First-principles data

HfO2(001) (monoclinic, aminated, 3.8 bridging NH2 + 3.8 bridging OH per nm²), C atom (bonded to 2 C and O) of intact adsorbed hexafluoroacetylacetone (enol), adsorbate coverage of 0.95 per nm²
functional: PBEsol ΔSCF on r2SCAN+rVV10 geometries
remark: its lab check passed, but had no case like this; the surface is metastable, as it has a lower form; at best metastable, as a reacted form is lower; a bond of the surface opens
binding energy Eb of the carbon 1s level with respect to the vacuum level of the surface without adsorbates (calibrated to one measured line): 291.16 eV

five-coordinate site of GaF3(01-12), ligand transfer F* + SiHCl(CH3)2 → H* + SiFCl(CH3)2, which hands H to a top Ga atom (originally bonded to 5 F), simulation cell with a 2.01 nm² cross-section parallel to the surface
functional: transition-state theory on HSE06-D3(BJ)//r2SCAN+rVV10
remark: r2SCAN+rVV10 missed its lab check on barriers; a lower path may exist
log10 of the pseudo-first-order rate constant in s⁻¹ per free site, from the gas at 1 Torr and 150 °C: -0.4
log10 of the pseudo-first-order rate constant in s⁻¹ per free site, from the gas at 1 Torr and 250 °C: -0.4
log10 of the pseudo-first-order rate constant in s⁻¹ per free site, from the gas at 1 Torr and 350 °C: -0.4
log10 of the first-order rate constant in s⁻¹ for reaction of the adsorbed reactant at 150 °C: -0.2
log10 of the first-order rate constant in s⁻¹ for reaction of the adsorbed reactant at 250 °C: 2.1
log10 of the first-order rate constant in s⁻¹ for reaction of the adsorbed reactant at 350 °C: 3.7